r2SCAN meta-GGA run on oxygen vacancy with incorporated hydrogen near the interface between amorphous SiO2 and the amorphous InGaZnO4 beneath it, d_int = 3.3 Å (in a-InGaZnO4, from interface #1) (remark: one site in one model; includes a wider rearrangement of the stack; a lower structure may be missing; the passivant doesn't stay bonded at the defect; its depth differs with its charge; not checked against measurements) finished: E_bind (> 0 if bound) relative to interstitial H 6.0 Å into amorphous InGaZnO4, EF at VBM (a-InGaZnO4) = -0.42 eV, Eb(H) referenced to H interstitial 6.0 Å inside a-InGaZnO4, bound > 0, EF = midgap of a-InGaZnO4 = -0.42 eV, binding energy versus interstitial H 6.0 Å into amorphous InGaZnO4, positive if bound, n-type limit with EF at the a-InGaZnO4 CBM = -0.42 eV